r2SCAN run on NaPb2Pt (Cmcm) finished: real permittivity ε′ at 633 nm = -5.0, Im(ε) at 633 nm = 15